Calculated properties

cubic AgCo₇ (space group Fm3̄m) / MACE-MPA-0 (machine-learned potential) / heat of formation: 0.2 eV/atom
monoclinic Pd₂Co₃Fe (space group P2/m), on the lattice of FeCo3Ni2 / r2SCAN meta-GGA / softest optical mode frequency at q = 0 (negative if unstable): 90.09 cm-1
MnSb2 (space group I4/mcm) / rev-vdW-DF2 / atomic volume: 21 Å^3/atom
monoclinic ZnCd₅Se₃STe₂ (space group Cm) / GGA-PBEsol / K_0: 50 GPa
tetragonal KRb₂TeH (space group P4/mmm), +2% uniaxial strain along [100] / SG4 / softest optical mode frequency at q = 0 (negative if unstable): 35.17 cm-1 / mean electronic dielectric constant ε_∞: 4.035 / zero-frequency electronic refractive index (directional average): 2.009
scheelite lutetium orthoniobate (space group I4₁/a), +1% biaxial strain in the (001) plane, other dimensions held / r2SCAN meta-GGA / calculated energy band gap: 4.2 eV
TiSi2C3 (space group I-4m2), -0.75% uniaxial strain along [001] / DFT-LDA / strain energy E_s: 0.529 meV/atom / tension-positive uniaxial stress: -1.822 GPa
orthorhombic GaLiSeS (space group I2₁2₁2₁) / r2SCAN meta-GGA / mean Se–neighbor distance (4 nearest neighbors): 2.466 Å
monoclinic magnesium metaborate (space group C2/c) / GGA-PBEsol / heat of formation: -2.6 eV/atom
tetragonal AlBN₂ (space group P4̄m2), at 5 GPa / GGA-PBEsol / atomic volume: 8 Å^3/atom
Pb3CdS2Se2 (space group R3m), -4.5% uniaxial strain along [11-20], other dimensions held / PET-OMAD-S (machine-learned potential) / softest optical mode frequency at q = 0 (negative if unstable): 41.47 cm-1
RbCa2Cl5 (space group Immm) / PET-MAD-S 1.6+D3(BJ) (machine-learned potential) / atomic volume: 27 Å^3/atom
cubic Cr₂Zr (space group Fd3̄m), on the lattice of TaCr2 / r2SCAN meta-GGA / mean density of states in a window of roughly ±0.2 eV centred on E_F: 0.598 states/eV per atom / largest local magnetic moment (spin contribution): 0.000 μB
orthorhombic BiLi₂Rb₄Sb (space group Amm2), +1.5% uniaxial strain along [001] / PET-OMat-S (machine-learned potential) / strain energy E_s: 0.333 meV/atom / tension-positive uniaxial stress: 0.175 GPa
tetragonal CuCd₃ (space group P4/mmm) / GGA-PBEsol / K_0: 74 GPa
tetragonal CdIr₅ (space group P4/mmm) / r2SCAN meta-GGA (remark: without LO-TO splitting) / highest-frequency Γ mode without LO–TO splitting: 198 cm-1